Q: What does r2SCAN give for an O atom (bonded to 1 In and 2 Ga at 1.90 to 2.13 Å) in low-density amorphous structure of InGaZnO₄ at 5.24 grams per cubic centimetre (sample 8, generated by quenching, no defect introduced) (remark: such values missed their lab check; a learned potential made the glass)?
A: The quadrupole coupling C_Q of ¹⁷O is 6.13 MHz and the field-gradient asymmetry η is 0.49.

Q: What does ωB97X-D3(BJ) give for gaseous MoH2(CH3O)Cp?
A: The dipole moment is 1.55 D.

Q: What does PBE0-D3(BJ)/SMD//B3LYP-D4 give for peracetic acid oxidation of the Si-H bond of Si(OH)₃-H in water (stepwise oxidation mechanism, 3 additional explicit waters, etchant concentration 1 mol/L) (remark: this method missed its lab check; the change with temperature is unreliable)?
A: The log10 of the Eyring rate per bond in s⁻¹ (80 °C, 1 mol/L of etchant) is -0.8.

Task: estimate the LAK on r2SCAN geometries result for an O atom (bonded to 2 In and 1 Ga; 2.72 Å from the defect) at an O vacancy (charge 0; the missing O was bonded to 2 In and 1 Ga; nearest metals Ga at 1.5 Å, In at 1.7 Å, In at 2.7 Å, Ga at 3.1 Å and Ga at 3.2 Å) in amorphous In-Ga oxide (In:Ga = 1:1) (remark: such values missed their lab check; a learned potential made the glass; the sign means little, as η is near 1).
Answer: quadrupole coupling C_Q of ¹⁷O -4.75 MHz

Q: What does optB88-vdW//PBE0-D3(BJ) give for the gas-phase reaction Sc(Me-amd)3 → Sc(Me-amd)2(CH3) + CH3NCNCH3 (Me-amd: N,N'-dimethylacetamidinate) (remark: the same calculation in ωB97M-V missed its lab check on main-group barriers; the saddle lies below the separated products; a bond opens before this saddle, over an unknown barrier)?
A: The activation enthalpy at 298 K (one step) is 218.2 kJ/mol.

Task: estimate the transition-state theory on optB88-vdW//r2SCAN+rVV10 result for (benzene)(1,3-cyclohexadiene)ruthenium adsorbed on a full inhibitor layer of aniline (bound by aniline → C6H6N* + ½ H2; 1.9 per nm²), less one molecule per cell, on clean Ru(0001) surface (supercell area of 1.57 nm²) (remark: not checked against measurements; with estimated vibrations).
Answer: Arrhenius activation energy of molecular desorption (250 °C) 2.47 eV, log10 of the rate constant of molecular desorption in s⁻¹ (150 °C) -11.3, log10 of the rate constant of molecular desorption in s⁻¹ (250 °C) -5.7 and log10 of the rate constant of molecular desorption in s⁻¹ (350 °C) -1.9

Task: estimate the ωB97X-D3(BJ) result for gaseous PdO2 (name: palladium dioxide) (remark: a ground state's spin is unsure).
Answer: zero-point energy 0.096 eV

Q: What does r2SCAN+rVV10//rev-vdW-DF2 give for the TaN(101̄1) surface reaction Ta(NH₂)I₂* → Ta(NH₂)I* + I* (ε phase, N-terminated slab) (remark: the same calculation in rev-vdW-DF2 missed its lab check)?
A: The activation barrier from the adsorbed reactant is 0.10 eV.

Q: What does r2SCAN give for N segregated to the Rh(111)/Ru(0001) coherent interface (lowest-energy interstitial site, 1 solute atom per 0.75 nm², 1:1 surface-cell match, 0° rotation, Ru strains of -0.6% and -0.6%) (remark: not checked against measurements; an idealized interface, with no sites tried inside the Ru)?
A: The segregation energy from an interstitial site in bulk Rh (negative if bound) is -0.14 eV.

Task: estimate the r2SCAN+rVV10//rev-vdW-DF2 result for the bimolecular surface reaction of Al(CH₃)₃Br and MoO₂Br adsorbates to Al(CH₃)₂Br and MoO₂(CH₃)Br adsorbates on the (321) face of molybdenum (remark: the same calculation in rev-vdW-DF2 missed its lab check; the program warned about an electronic state; close to its periodic image, so may depend on the cell's size; the path may rise further; only an estimate, as no saddle converged; further bonds break past the saddle).
Answer: activation barrier from the separately adsorbed reactants 0.40 eV

Task: estimate the LAK on r2SCAN geometries result for an In atom (neighbours O at 2.07, 2.14, 2.23, 2.25 and 2.30 Å; H at 1.77 Å; nearest metal In at 3.00 Å; 1.77 Å from the defect) at interstitial H (charge -1; as H on metal; nearest metals In at 1.8 Å, In at 2.2 Å, In at 2.5 Å, In at 3.0 Å and In at 3.1 Å) in a-InGaO (In:Ga = 3:1) (remark: such values missed their lab check, which had only other elements; a learned potential made the glass; usually not the lowest form at this charge).
Answer: quadrupole coupling C_Q of ¹¹⁵In -332 MHz and field-gradient asymmetry η 0.50

Task: estimate the scalar-relativistic PBE0 result for a free pair of neutral nickel and antimony atoms (lowest-lying state found, unrestricted orbitals) (remark: unlike r2SCAN's).
Answer: net number of unpaired spins (1.5 Å apart) 3 and net number of unpaired spins (2 Å apart) 3

Q: What does r2SCAN ΔSCF give for a Zn atom (neighbours O at 1.91, 1.97, 2.07 and 2.08 Å; nearest metal Zn at 2.89 Å; 2.45 Å from the defect) at interstitial H (charge +1; as a hydroxyl; nearest metals Zn at 2.5 Å, Zn at 2.6 Å, Zn at 2.6 Å, Zn at 2.7 Å and Zn at 2.7 Å) in a-InZnO (In:Zn = 1:1) (remark: not checked against measurements; a learned potential made the glass; the structure isn't a minimum in HSE06; includes a lasting rearrangement of the glass; without the cell's charged background, about 0.2 eV higher per unit of positive charge)?
A: The core-level Zn 2p binding-energy shift (relative to its element's mean in the defect-free film) is 0.21 eV.

Q: What does r2SCAN ΔSCF on r2SCAN+rVV10 geometries give for a C atom (bonded to 3 H and N; C-N 1.49 Å) of intact adsorbed SiMe3(NMe2) on HfO₂(1̄11) (monoclinic, clean surface) (θ = 0.76 nm⁻²) (remark: not checked against measurements)?
A: The core-level C 1s binding-energy shift (relative to C bonded to 3 H and N in gaseous SiMe3(NMe2)) is -0.40 eV, the initial-state part of the C 1s shift (relative to C bonded to 3 H and N in gaseous SiMe3(NMe2)) is 0.81 eV and the final-state (screening) part of the C 1s shift (relative to C bonded to 3 H and N in gaseous SiMe3(NMe2)) is -1.21 eV.

Q: What does CCSD(T)//ωB97X-D3(BJ) give for the gas-phase dissociation B(vinyl)2 → B(vinyl) + C2H3 (remark: not checked against measurements)?
A: The bond dissociation energy at 0 K is 3.83 eV.

Task: estimate the optB88-vdW//r2SCAN+rVV10 result for the reaction Mo(MeCp)(CO)2(NO) → O* + C8H7MoNO2* (Mo(MeCp)(CO)2(NO) = dicarbonyl(methylcyclopentadienyl)(nitrosyl)molybdenum) at a full inhibitor layer of acetylacetone (enol) (bound by Hacac → C5H7O2* + ½ H2; 2.7 per nm²) on clean W(110) surface (supercell area of 1.48 nm²) (remark: not checked against measurements; the top may be a constrained point on the way into the layer).
Answer: transition-state energy (relative to the separated reactants) 0.30 eV